RPBE on rescaled rev-vdW-DF2 geometries predicts that H migration toward the interior of CoSi2 at its Co/Si-terminated (110) facet (1.2 × 10¹⁴ H atoms/cm², migration from the most favorable site no deeper than 2.15 Å to the most favorable one 2.15–4.3 Å deep) (remark: not checked against measurements; not the effective barrier, as the route passes a lower minimum that would trap the atom) has an energy of the saddle point relative to the starting site (without zero-point energy) of 0.21 eV. HSE06 on r2SCAN geometries gives an O atom (of a hydroxyl; neighbours Zn at 2.06 Å (which has 4 O), Zn at 2.31 Å (5 O), In at 2.42 Å (6 O); H at 0.971 Å; 0.97 Å from the defect) at an O vacancy holding two H (charge +2; as one H on metal and a hydroxyl; the missing O was bonded to 4 Zn; nearest metals Zn at 1.9 Å, Zn at 1.9 Å, Zn at 2.0 Å, Zn at 2.0 Å and Ga at 3.6 Å) in amorphous multicomponent oxide with In, Ga and Zn cations in a mole ratio of 5:1:6 (remark: such values missed their lab check; a learned potential made the glass) a quadrupole coupling C_Q of ¹⁷O of -6.26 MHz and a field-gradient asymmetry η of 0.48. rev-vdW-DF2 predicts that the band of the antisymmetric Si-N stretch of N bonded to Hf and two Si (one mode per cell) at the reacting site before the step N-H* + N-HfCl3* → (N)2HfCl2* + HCl (earlier: HfCl4 binds at N-H and loses Cl as HCl) on β-Si3N4(0001) with surface densities of 6.0 nm⁻² for NH2 and 6.0 nm⁻² for NH (simulation cell of 1.5 nm²) (remark: such values missed their lab check in r2SCAN+rVV10) has a harmonic wavenumber of 1014 cm-1. r2SCAN ΔSCF on r2SCAN+rVV10 geometries gives an O atom (bonded to C and Ti) of intact adsorbed Ti(OiPr)4 on bare alpha-Al2O3 (0001) (surface coverage 0.73 nm⁻²) (remark: not checked against measurements) a core-level O 1s binding-energy shift (relative to O bonded to C and Ti in gaseous Ti(OiPr)4) of -0.11 eV and an initial-state part of the O 1s shift (relative to O bonded to C and Ti in gaseous Ti(OiPr)4) of 1.06 eV. DD-PBE0 on HSE06 geometries predicts that a substitutional Sn impurity at the Al site (Sn_Al) in AlN (charge 0, spin 1/2, about Cs symmetry, nucleus: Sn with 4 N at 2.10 to 2.16 Å, part of the defect and with the most spin) (remark: this charge is never the stable one) has a net spin on the atom (in its Voronoi cell) of 0.261 electrons. r2SCAN+rVV10 gives an antiparallel bilayer of CdI2-type ZnBr2 on PtSe2 sliding from AbC AcB to AbC BaC stacking (anion positions in capital letters, lowest plane first, strained to remove the lattice mismatch) (remark: not checked against measurements; the shear stress is rough) a peak interlayer shear stress (out of AbC BaC stacking) of 275 MPa. PBEsol gives the band of the S-H stretch of weakly hydrogen-bonded SH bonded to Ge (one mode per cell) at the reacting site after the step S-H* + MoO2Cl2 → S-MoO2Cl* + HCl on SH/H-terminated Ge(100)-(2×1) (one of each per dimer, all SH on the same side of the dimer row) (simulation cell of 1.3 nm²) (remark: the product may have lower forms) a harmonic wavenumber of 2485 cm-1. optB88-vdW//rev-vdW-DF2 predicts that the reaction Mo(CH2CHCH2)Cp(CO)2* → Mo(CH2CHCH2)Cp(CO)* + CO* on Mo(321) precovered with 10.8 O per nm² (A = 1.67 nm²) (remark: the same calculation in rev-vdW-DF2 missed its lab check on clean surfaces' barriers; the barrier may be far too high, as the path may not begin at the reactant's lowest pose; the saddle has no imaginary mode on a rigid slab) has an energy of the transition state relative to the gas-phase reactant of 0.63 eV. HSE06 gives interstitial Pt in rock-salt PbSe in Fm-3m (remark: a lower state may be missing; this method missed its lab check) an only stable charge of 0.00 e. ωB97M-V//ωB97X-D3(BJ) gives the gas-phase ligand exchange Ir(acac)3 + BH3 → IrH(acac)2 + BH2OC(CH3)(CHC(CH3)(O)) (acac: acetylacetonate) a Eckart tunneling factor at the highest transition state (100 °C) of 1.1, a Eckart tunneling factor at the highest transition state (200 °C) of 1, a Eckart tunneling factor at the highest transition state (300 °C) of 1 and a Eckart tunneling factor at the highest transition state (400 °C) of 1. transition-state theory with Eckart tunneling on r2SCAN-D4//ωB97X-D3(BJ) predicts that the gas-phase formation of Re(NH2NH)F5 and HF from ReF6 and N2H4 by protonolysis (remark: the same calculation in ωB97M-V missed its lab check on rates; strong spin-orbit coupling is left out) has a log10 of the rate constant in cm³ molecule⁻¹ s⁻¹ (100 °C, high-pressure limit) of -16.1, a log10 of the rate constant in cm³ molecule⁻¹ s⁻¹ (200 °C, high-pressure limit) of -16.0, a log10 of the rate constant in cm³ molecule⁻¹ s⁻¹ (300 °C, high-pressure limit) of -15.8 and a log10 of the rate constant in cm³ molecule⁻¹ s⁻¹ (400 °C, high-pressure limit) of -15.7. LDA on PBEsol geometries gives antisite mixing between the sublattices of Al3Ti in I4/mmm, #139 (D0₂₂, long-range order parameter S = 0.50 (S = 1 fully ordered, S = 0 random), ferromagnetic starting moments) (remark: a cell changed shape, which a film might not allow; relaxed without spin) a density of states at the Fermi level of 0.58 states/(eV atom) and an energy above the perfect crystal of 0.169 eV/atom. r2SCAN predicts that a Zn atom (neighbours O at 1.95, 1.96, 1.98 and 1.99 Å; nearest metal Zn at 2.81 Å; 2.31 Å from the defect) at interstitial H (charge +1; as a hydroxyl; nearest metals Zn at 2.3 Å, Zn at 2.4 Å, Zn at 2.6 Å, Zn at 2.6 Å and Zn at 2.6 Å) in amorphous indium-zinc oxide (1:2 In:Zn) (remark: such values missed their lab check; a learned potential made the glass) has a quadrupole coupling C_Q of ⁶⁷Zn of 28.5 MHz and a field-gradient asymmetry η of 0.11. HISS + transition-state theory with r2SCAN prefactors gives molecular O2 trapped interstitially in an amorphous In/Ga/Zn oxide, In:Ga:Zn = 1:1:2 (mean over near-void sites) (remark: a learned potential made the glass; not checked against measurements; it may sooner change its charge at most sites; a lower hop is often missed; one hop doesn't show how mobile it is) a log10 of the lowest-barrier hop's rate per second (charge 0, O2 moves to another place, at 100 °C) of -13.2, a log10 of the lowest-barrier hop's rate per second (charge 0, O2 moves to another place, at 250 °C) of -5.9 and a log10 of the lowest-barrier hop's rate per second (charge 0, O2 moves to another place, at 400 °C) of -1.9. DD-r2SCAN gives a defect pair of a substitutional Cd impurity at the Ga site and a substitutional Mg impurity at the Ga site (Cd_Ga–Mg_Ga) in GaN (M_tot = 2 μ_B at q = 0, M_tot = 1 μ_B at q = -1) (remark: from an extrapolated curve; such barriers missed their lab check, and real ones can be far lower) a classical capture barrier from the configuration-coordinate curves (hole capture at charge -1) of 0.08 eV and a Marcus capture barrier (hole capture at charge -1) of 0.03 eV. RPBE on r2SCAN geometries predicts that a substitutional Os impurity at the Ta site (Os_Ta) in TaC in Fm-3m, #225 (remark: not checked against measurements) has a solution energy (against bulk Os and bulk Ta) of 3.82 eV. r2SCAN ΔSCF gives an O atom (neighbours Ga at 1.81 Å (which has 4 O), Zn at 1.97 Å (5 O), In at 2.12 Å (4 O); 3.86 Å from the defect) at interstitial H (charge -1; as H on metal; nearest metals In at 1.8 Å, In at 2.2 Å, Zn at 2.4 Å, Ga at 3.1 Å and Ga at 3.3 Å) in amorphous InGaZnO4 (remark: not checked against measurements; a learned potential made the glass; usually not the lowest form at this charge; includes a lasting rearrangement of the glass; without the cell's charged background, about 0.2 eV higher per unit of positive charge) a core-level O 1s binding-energy shift (relative to its element's mean in the defect-free film) of -0.13 eV. RPBE + harmonic transition-state theory on rescaled r2SCAN geometries and vibrations gives He diffusing interstitially in Pd2Si in P-62m, #189 (along [001], the slowest diffusion direction) (remark: not checked against measurements) a log10 of the diffusivity in m²/s (100 °C) of -32.4, a log10 of the diffusivity in m²/s (400 °C) of -20.4, a log10 of the diffusivity in m²/s (800 °C) of -14.9, an activation energy of diffusion (Arrhenius slope at 400 °C) of 1.98 eV and a log10 of the diffusion prefactor D0 in m²/s (400 °C) of -5.6. r2SCAN predicts that GaSb in F-43m (in tension along [221], other stresses relaxed) has a transverse strain (perpendicular to the load and to [1-10], at 1% tensile strain) of -0.3 %, a transverse strain (perpendicular to the load and to [1-10], at 2.5% tensile strain) of -0.8 %, a transverse strain (perpendicular to the load and to [1-10], at 5% tensile strain) of -1.5 %, a transverse strain (perpendicular to the load and to [1-10], at 7.5% tensile strain) of -2.3 %, a transverse strain (perpendicular to the load and to [1-10], at 10% tensile strain) of -3.2 % and a transverse strain (perpendicular to the load and to [1-10], at 12.5% tensile strain) of -4.0 %. RPBE//r2SCAN+rVV10 gives the reaction Si2H6(g) → SiH3* + SiH3* (dissociative adsorption; SiH3 goes to the Ga atom and SiH3 to the As atom) at a threefold atom at the trench's edge and the dimer atom that it bears (bare Ga and bare As) on clean GaAs(001)-β2(2×4) (2.55 nm² cell) (remark: r2SCAN+rVV10 missed its lab check on barriers) an activation barrier (from the adsorbed state) of 1.31 eV, a transition-state energy (relative to the separated reactants) of 1.57 eV, a reverse barrier of 1.86 eV and an overall barrier (largest rise from any state to a later one) of 1.57 eV. PBEsol predicts that tetragonal ZrO2:Se (P42/nmc), 3.12% anion-site substitution (Zr32O62Se2 cell at its equilibrium lattice parameters) (remark: not checked against measurements; the tetragonal cell is distorted, and is tetragonal only on average) has a shortest edge of the pseudocubic cell of 5.130 Å, a middle edge of the pseudocubic cell of 5.145 Å and a longest edge of the pseudocubic cell of 5.277 Å. PBE0-D3(BJ)//ωB97X-D3(BJ) predicts that an intermediate of the gas-phase reaction Hf(CH3)2Cp2 + SiCl(OSiH3)3 → Hf(CH3)2CpCl + Si(OSiH3)3(cyclo[CHCHCHCHCH]) (singlet, whose only reacting bonds are the old Hf-C and the new Si-C; second reactant: a molecular model of a chloride; surface modeled: silica) (remark: not checked against measurements) has an enthalpy at 298 K relative to the separated reactants of 119.2 kJ/mol. r2SCAN predicts that a defect pair of a substitutional Zr impurity at the Hf site and a substitutional Zr impurity at the Hf site (Zr_Hf–Zr_Hf) in m-HfO2 (M_tot = 0 μ_B at q = 0, M_tot = 1 μ_B at q = -1) (remark: one charge would lose its carrier to a band; this method missed its lab check) has a transition level above valence band (0/-1) of 4.61 eV and a transition level below conduction band (0/-1) of -0.02 eV. ωB97M-V//r2SCAN+rVV10 predicts that the reaction HfBr3* + F* + SiBr4(g) → HfBr4* + SiFBr3(g) at the added Hf atom (originally bonded to 6 F) on HfF4(100) carrying one additional HfF4 formula unit (cell area 1.52 nm²) (remark: not checked against measurements; a state may be metastable) has a reaction energy of the ligand's uptake of 0.00 eV. PBEsol on rescaled r2SCAN geometries predicts that a freestanding 3.09-nm-thick (100)-oriented thin film of OsSi in Pm-3m, #221 (21 atomic planes, top and bottom surfaces terminated by silicon) (remark: functionals differ widely on its moments) has a largest atomic magnetic moment of 0.00 μB. r2SCAN gives a defect pair of a substitutional As impurity at the Si site and a Si-on-C antisite defect (As_Si–Si_C) in 4H-SiC (4H, q = -1, C site (4 × Si at 1.88–1.90 Å) + Si site (4 × C at 1.88–1.89 Å)) (remark: such values missed their lab check) an initial-state C 1s binding-energy shift from the perfect crystal (one atom 2.4 Å from the defect's centre, the lower in value of 2 sorts there) of -0.62 eV, an initial-state C 1s binding-energy shift from the perfect crystal (mean over 2 atoms 2.4 Å from the defect's centre, the higher in value of 2 sorts there) of -0.54 eV, an initial-state C 1s binding-energy shift from the perfect crystal (one atom 3.1 Å from the defect's centre) of -0.36 eV and an initial-state C 1s binding-energy shift from the perfect crystal (mean over 3 atoms 4.1 Å from the defect's centre) of -0.25 eV. rev-vdW-DF2 gives the reaction SiH3Cl* → SiH3* + Cl* on Si-terminated PtSi(011) (axes b < a < c) precovered with 17.7 Pt per nm² (A = 1.58 nm²) (remark: not checked against measurements; an adsorbed state may be short-lived; it may split as it lands; a bond is so stretched that an adsorbate may be little more than its pieces) a reaction energy (each species adsorbed separately) of -1.21 eV. HSE06-D3(BJ) on r2SCAN+rVV10 geometries gives a parallel bilayer of CdI2-type ZnBr2 on ZrSe2 sliding from AbC AbC to AbC BcA stacking (anion positions in capital letters, lowest plane first, strained to remove the lattice mismatch) (remark: not checked against measurements) a change in the electrostatic potential step (vacuum above minus below) of -39.2 mV and a switchable 2D polarization (half the magnitude of the change in the vertical dipole per area) of 0.173 pC/m. r2SCAN predicts that an In atom (bonded to 5 O and 1 H; to 6 O without the defect; 2.25 Å from the defect) at an O vacancy holding one H (charge +1; as H on metal; the missing O was bonded to 1 In and 2 Ga; nearest metals Ga at 1.8 Å, In at 2.2 Å, Ga at 2.5 Å, Ga at 3.4 Å and Ga at 3.8 Å) in amorphous multicomponent oxide with In, Ga and Zn cations in a mole ratio of 2:3:1 (remark: not checked against measurements; a learned potential made the glass; without the cell's charged background, about 0.2 eV higher per unit of positive charge; with the core hole its sign may differ) has an initial-state In 1s binding-energy shift (relative to its element's mean in the defect-free film) of 0.24 eV and an initial-state In 1s binding-energy shift (relative to the same atom without the defect) of 0.08 eV. rev-vdW-DF2 predicts that the band of the O-H stretch of hydrogen-bonded OH bonded to Mo and Si (one mode per cell) at the reacting site before the step O-H* + O-MoOCl3* → (O)2MoOCl2* + HCl (earlier: MoOCl4 binds at O-H and loses Cl as HCl) on a-SiO2 with 4.1 surface OH sites per nm² (simulation cell of 1.5 nm²) (remark: such values missed their lab check in r2SCAN+rVV10; one small patch, and a learned potential made the glass) has a harmonic wavenumber of 3332 cm-1. PBEsol ΔSCF on r2SCAN+rVV10 geometries predicts that a Cl atom (bonded to Sn; Cl-Sn 2.33 Å; one of 3 alike) of intact adsorbed SnCl4 on OH/H-terminated Si(100)-(2×1) (one of each per dimer, all OH on the same side of the dimer row) (surface coverage 0.85 nm⁻²) (remark: its lab check passed, but had no case like this; the surface is metastable, as it has a lower form; at best metastable, as a reacted form is lower; less sure, as electrons probably drifted into a level that the hole pulls down) has a core-level Cl 2p3/2 binding energy (from the vacuum level of the adsorbate-free surface, calibrated to one measured line) of 203.80 eV. ωB97X-D3(BJ) gives the product complex of the vapor-phase ligand redistribution NbHF4 + SiH4 → NbH2F3 + SiH3F (multiplicity = 1) an entropy at 298 K and 1 bar relative to the separated reactants of -113.5 J/(mol K) and a total Hirshfeld charge on the first reactant's atoms of -0.14 e.